Simulation summary

Q: What does r2SCAN+rVV10 give for H at the Rh(111)/bilayer graphene coincidence interface (0.81 nm² per solute atom, 13:16 coincidence of surface unit cells, 13.9° in-plane rotation, strain in graphene of -1.6% and -1.6%) (remark: not checked against measurements; an idealized interface, with no sites tried inside the graphene; the host has moments that may be an artifact)?
A: The free-surface segregation energy from an interstitial site in bulk Rh (negative if bound) (solute on the graphene fracture surface) is 1.15 eV.

Q: What does r2SCAN meta-GGA give for O segregant at the N-terminated Rh(111)/WC-type TaN(0001) coincidence interface (Γ = 1/1.00 atoms/nm², 16:13 interface supercell, twisted by 13.9°, TaN lattice strained 1.5% and 1.5%) (remark: not checked against measurements; an idealized interface, with no sites tried inside the TaN; the fracture surfaces are metastable; the host has moments that may be an artifact)?
A: The free-surface segregation energy from an interstitial site in bulk Rh (negative if bound) (solute on the TaN fracture surface) is -4.59 eV.

Task: estimate the r2SCAN meta-GGA result for H at the coincidence interface of Rh(111) with N-terminated wurtzite AlN(000-1) (one solute atom per 0.75 nm², matched at 4:3 surface cells, rotated by 30°, AlN strained by -0.1% and -0.1%) (remark: not checked against measurements; an idealized interface, with no sites tried inside the AlN; includes a transfer of charge that parted faces wouldn't have).
Answer: free-surface segregation energy from an interstitial site in bulk Rh (negative if bound) (solute on the AlN fracture surface) -2.76 eV

Q: What does r2SCAN meta-GGA give for H at the Rh Σ11 (113) symmetric tilt GB with [1-10] tilt axis (fcc) (0.84 nm² per solute atom) (remark: not checked against measurements)?
A: The free-surface segregation energy from an interstitial site in bulk Rh (negative if bound) (solute at its most stable site on either fracture surface) is -0.91 eV.

Q: What does r2SCAN meta-GGA give for oxygen segregated at the Rh(111)∥Ti(0001) coincidence interface (solute coverage 1 atom per 1.00 nm², 16:13 coincidence cell, 13.9° rotation, Ti strained 1.6% and 1.6%) (remark: not checked against measurements; an idealized interface, with no sites tried inside the Ti; a lower structure may exist; the conductor would break within itself first)?
A: The free-surface segregation energy from an interstitial site in bulk Rh (negative if bound) (solute on the Rh fracture surface) is -3.22 eV.